clean InP(001)-2×4 with mixed dimers, reaction In(CH3)3(g) → In(CH3)2* + CH3* (dissociative adsorption; In(CH3)2 goes to the P atom and CH3 to the In atom) at the two atoms of one dimer (bare In and bare P), 2.77 nm² cell | transition-state theory on ωB97M-V//r2SCAN+rVV10 (remark: r2SCAN+rVV10 missed its lab check on barriers) | log10 of the rate of crossing the barrier in s⁻¹ (from the gas at 1 Torr, per free site, 400 °C) 4.3 | log10 of the rate of crossing the barrier in s⁻¹ (from the gas at 1 Torr, per free site, 550 °C) 3.6 | log10 of the rate of crossing the barrier in s⁻¹ (from the gas at 1 Torr, per free site, 700 °C) 3.2 | log10 of the rate constant of crossing the barrier in s⁻¹ (from the adsorbed state, 400 °C) 10.1 | log10 of the rate constant of crossing the barrier in s⁻¹ (from the adsorbed state, 550 °C) 10.5 | log10 of the rate constant of crossing the barrier in s⁻¹ (from the adsorbed state, 700 °C) 10.8
molybdenite (MoS2) (P6_3/mmc), F substituting for S | DD-RSH-CAM (remark: this method missed its lab check) | highest stable charge 1 e
amorphous In-Ga-Zn oxide (In:Ga:Zn = 1:2:1), metal with a share of the trapped electrons at interstitial H (charge -1; with two electrons trapped on metals) | LAK ΔSCF on r2SCAN geometries (remark: not checked against measurements; a learned potential made the glass; without the cell's charged background, about 0.2 eV higher per unit of positive charge; some sites may ionize in a larger cell; some sites include a lasting rearrangement of the glass; most sites are probably less stable than at charge +1) | core-level Zn 2p binding-energy shift (relative to its element's mean in the defect-free film, mean over 4 sites where that is Zn) -0.32 eV | core-level Zn 2p binding-energy shift (relative to its element's mean in the defect-free film, lowest of 4 sites where that is Zn) -0.66 eV | core-level Zn 2p binding-energy shift (relative to its element's mean in the defect-free film, highest of 4 sites where that is Zn) 0.12 eV
the Ru vacancy on hcp Ru(10-11), ideal cut, lowest-energy termination | DFT (PBEsol) (remark: not checked against measurements) | formation energy (against the bulk) 1.34 eV
amorphous InGaZnO4 (cooled at 270 K/ps), O atom (bonded to 1 In and 2 Ga; 3.56 Å from the defect) at interstitial H (charge +1; as a hydroxyl; nearest metals Ga at 2.3 Å, Zn at 2.5 Å, Zn at 2.6 Å, Ga at 2.6 Å and Zn at 2.8 Å) | LAK on r2SCAN geometries (remark: such values missed their lab check; a learned potential made the glass; includes a lasting rearrangement of the glass) | quadrupole coupling C_Q of ¹⁷O 5.26 MHz
gaseous MoCp(OH), name: (cyclopentadienyl)(hydroxo)molybdenum | binary-encounter-Bethe (BEB) theory on Hartree-Fock orbitals with an ωB97M-V threshold (remark: not checked against measurements; Hartree-Fock's electronic state may differ from DFT's) | total electron-impact ionization cross section at 50 eV 17.2 Å² | total electron-impact ionization cross section at 70 eV 18.2 Å² | total electron-impact ionization cross section at 100 eV 17.7 Å² | total electron-impact ionization cross section at 200 eV 14.2 Å² | total electron-impact ionization cross section at 500 eV 8.41 Å² | total electron-impact ionization cross section at 1000 eV 5.12 Å²
amorphous HfO2 with 6.7 OH per nm², reaction O-[C4H12NSi]* + Hf(NMe2)4 → O-Hf(NMe2)3* + [C4H12NSi]NMe2 (Hf(NMe2)4 = tetrakis(dimethylamido)hafnium) at a full inhibitor layer of bis(dimethylamino)dimethylsilane (bound by SiMe2(NMe2)2 + H* → SiC4H12N* + C2H7N; 1.7 per nm²), less one molecule per cell,, 1.19 nm² cell | ωB97M-V//r2SCAN+rVV10 (remark: not checked against measurements; from a constrained structure, not a true saddle; one patch of a glass that a learned potential made) | transition-state energy (relative to the separated reactants) -0.39 eV | activation barrier (from the adsorbed state) 1.10 eV
MgO, N substituting for O, spin-1 center with charge +1, near-D3d configuration | DD-PBE0 on HSE06 geometries | net spin on all the Mg atoms 0.06 electrons | net spin on all the N atoms 1.58 electrons | net spin on all the O atoms 0.36 electrons